DFT results

1. CH$_{3}$N(CH$_{3}$)CH$_{2}$CH$_{2}$NCH$_{3}$* → CH$_{3}$N(CH$_{3}$)CH$_{2}$CHNCH$_{3}$* + H* on the Al-terminated NiAl(100) surface: r2SCAN+rVV10//rev-vdW-DF2 (remark: not checked against measurements) energy of reaction with all species adsorbed separately -0.72 eV
2. reaction CHCHCHCHC* → CHCHCHC* + CH* on Al/Cu-terminated η2-CuAl(001) (axes b < c < a): r2SCAN+rVV10//rev-vdW-DF2 (remark: not checked against measurements) energy of reaction with all species adsorbed separately 0.34 eV
3. HCOOH* → CHOH* + O* on Ru(0001) precovered with 5.9 Cl/nm², in-plane cell area 1.02 nm²: optB88-vdW//rev-vdW-DF2 (remark: not checked against measurements; an adsorbed state may be short-lived) energy of reaction with all species adsorbed separately 0.18 eV
4. amorphous phase of In$_{2}$O$_{3}$, reaction In-O + HCl → In-Cl + H-O of one molecule with one In-O bond, reaction at one typical 2.24 Å bond, where the attacked In has 6 O ligands and the departing O binds 4 In at 90°, 110° and 167° to that bond: r2SCAN on r2SCAN+rVV10 geometries (remark: the same calculation in r2SCAN+rVV10 missed its lab check on reaction energies; a learned potential made the glass; other bonds change too; the search is unsure in glasses with a metal; the molecule falls apart with no barrier; includes a lasting rearrangement of the glass) ΔE$_{rxn}$ (vs. free molecule + empty glass, negative = favourable) 1.66 eV
5. β-Si$_{3}$N$_{4}$(0001) slab capped with 6.0 OH/nm² and 6.0 NH/nm², etch step (*N)2(*NH)Si(OH) + HF(g) + NH3(g) → (*N)2SiF(OH)···*NH2 + NH3(g) (HF adding across the Si-N back bond (to *NH), with NH3 as the proton's relay), simulation cell of 1.50 nm²: HSE06-D3(BJ)//r2SCAN+rVV10 with a ωB97M-V cluster correction (remark: not checked against measurements; the surface is metastable, as it has a lower form) ΣE(isolated products) − ΣE(isolated reactants) 0.47 eV, E(adsorbed products) − E(separated reactants) -0.22 eV, energy required to desorb the volatile reaction product 0.69 eV
6. amorphous phase of ZnSnO$_{3}$, reaction Zn-O + H2O → Zn-OH + H-O of one molecule with one Zn-O bond, one scissile bond of 2.01 Å picked for a low-energy TS, attacked Zn centre bearing 4 O, departing O bearing 2 Sn and 1 Zn at 98° and 132° to the scissile bond: rev-vdW-DF2 on r2SCAN+rVV10 geometries (remark: the same calculation in r2SCAN+rVV10 missed its lab check on reaction energies; a learned potential made the glass; other bonds change too; the search is unsure in glasses with a metal; includes a lasting rearrangement of the glass) ΔE$_{rxn}$ (vs. free molecule + empty glass, negative = favourable) 0.11 eV
7. CH$_{3}$CH$_{2}$OH* → CH$_{3}$CH$_{2}$O* + H* on Mo(110) precovered with 10.7 O/nm², in-plane cell area 1.12 nm²: rev-vdW-DF2 (remark: not checked against measurements; the layer rearranges into a lower form than its reference; the layer has a lower arrangement that the search missed) energy of reaction with all species adsorbed separately -1.20 eV
8. reaction SiH2Cl2* → SiHCl2* + H* on Si-terminated IrSi(011) (axes b < a < c) precovered with 2.5 CH2CHCH2 per nm², in-plane cell area 1.57 nm²: RPBE//rev-vdW-DF2 (remark: not checked against measurements) energy of reaction with all species adsorbed separately -0.62 eV